DFT results

| formula | symmetry | system | method | remark | result |
|---|---|---|---|---|---|
| Ta2O5 | Pmmn | Si substituting for O (site 1 of 3), 10% Si | r²SCAN | doubtful: the moment doesn't fit the electron count, so bands are partly filled on this k-mesh | total spin magnetic moment of the cell 0.857 μ_B; maximum spin magnetic moment on a single atom 0.325 μ_B |
| tetragonal Sc2AgZn | #123 | Ti replacing Sc (Ti(Sc)), 1 in 16 | r²SCAN | - | a-axis lattice constant 3.365 Å; c-axis lattice parameter 6.711 Å; average distance from the dopant site to its 14 nearest neighbors 3.084 Å; relative change in mean atomic volume -0.815 % |
| SrLaTeSe | R3m | (11-20) surface, 6.6 Å film | r²SCAN+rVV10 | - | DOS within ~0.2 eV of EF 0.485 states/eV per atom |
| rhombohedral Ta3FeCo7Sn | #160 | - | GGA-PBEsol | - | D_calc 12.57 g/cc; average distance from each atom to its closest neighbor 2.461 Å; a-axis lattice constant 4.748 Å; c-axis lattice parameter 22.92 Å; average distance from Fe to its 6 nearest neighbors 2.314 Å; average distance from Co to its 6 nearest neighbors 2.370 Å |
| tetragonal TaV5Rh2 | #115 | Mo replacing Ta (Mo(Ta)), 1 in 4 | SOGGA11 | - | DOS within ~0.4 eV of EF 1.009 states/eV per atom |
| monoclinic InAlTe3 | #9 | (010) slab, 19.3 Å film | N12-SX | - | electron affinity χ 3.8 eV |
| CoPtNi2 | I-4m2 | (100) surface, 9.0 Å film | HISS | doubtful: the cells may be in different spin or electronic states, so their differences needn't come from the stated change | electron work function 4.4 eV |
| orthorhombic Ti3MoSi4 | #47 | Ta replacing Mo (Ta(Mo)), 1 in 4 | GGA-PBEsol | - | substitution energy E_sub -0.2 eV |
| trigonal Ti2HfCN2 | #164 | - | HSE03 | - | DOS within ~0.4 eV of EF 0.282 states/eV per atom; GH 199.8 GPa; polycrystalline Young's modulus (Hill) 484.9 GPa; stiffness matrix element C11 542.3 GPa; stiffness matrix element C12 146.4 GPa; stiffness matrix element C13 159.3 GPa |
| tetragonal La2Ir4GeSi3 | #115 | neutral Si-site vacancy (V(Si)) (5-fold site), 30-atom cell, from the pure elements | HSE | doubtful: it includes the strain energy of another functional's geometry | energy of formation 3.9 eV |
| orthorhombic Sc6Au5Ga | #65 | (010) slab, 21.4 Å film | HSE | doubtful | DOS within ~0.2 eV of EF 0.453 states/eV per atom |
| alpha-PbO2-type SnO2 | Pbcn | Lu substituting for Sn, 1 in 8 | SevenNet-l3i5 (machine-learned potential) | - | substitution energy E_sub -3.5 eV |
| monoclinic IrAgBi2O8 | P2/m, no. 10 | neutral antisite Ir on the Bi sublattice, 24-atom supercell, referenced to the pure elements | r²SCAN | - | energy of formation 0.9 eV |
| tetragonal LiCuAl2Se4 | #121 | - | PET-MAD-S 1.6 (machine-learned potential) | - | formation energy -1.0 eV atom⁻¹ |
| MgHf4TiNi6 | Imm2 | - | MACE-MPA-0 (machine-learned potential) | - | polycrystalline transverse sound velocity 1.990 km s⁻¹; Debye temperature derived from elastic moduli 266.7 K |
| Ti2Pt2In | - | (100)-oriented film, about 7 Å thick (on the ordered crystal's own axes) | DFT-LDA | - | electron work function 4.4 eV |